First-principles data

HSE06 hybrid DFT gives interstitial H near the interface of SiO2 on 4H-SiC(11-20) (1.8 Å into the amorphous SiO2 from interface 1, bonded to 1 O at charge +1, bonded to 1 O at charge -1) (remark: one site in one model; its rebonding leaves an atom further out short of a bond; the defect moves or rebonds away from this site; the H stays a proton, with its electrons on the stack's own atoms; its depth differs with its charge; this method missed its lab check) a Fermi level above the 4H-SiC VBM at which charge states +1 and -1 have equal formation energy of 1.86 eV, a depth of the +1/-1 charge transition level below the conduction band edge of 4H-SiC of 1.28 eV, an E(+1/-1) − EV, with EV of amorphous SiO2 of 4.22 eV and an Ec − E(+1/-1), amorphous SiO2 of 3.25 eV.